We ran GGA-PBEsol on the (11-20) surface of rhombohedral CSi3 [No. 160] (film thickness 6.7 Å) and found that its specific surface energy is 1.13 J m-2.
When the (001) surface of scheelite-type yttrium orthovanadate (film thickness 8.5 Å) is calculated with revPBE (remark: doubtful: it includes the strain energy of another functional's geometry), the specific surface energy is 0.52 J m-2.
We ran GGA-PBE on the (110) surface of orthorhombic ZrTiSi4 [No. 22] (film thickness 8.5 Å) (remark: doubtful: it includes the strain energy of another functional's geometry) and found that its specific surface energy is 2.00 J m-2.
We ran GGA-PBEsol on the (001) surface of rock-salt lead telluride (film thickness 6.4 Å) and found that its specific surface energy is 0.19 J m-2.